Simulation summary

Formula, Symmetry, System, Theory, γ_surf [J m-2]
trigonal PtPd2Te3Se3, No. 156, "(11-20) face, t_film = 3.9 Å", DFT (PBEsol), 0.56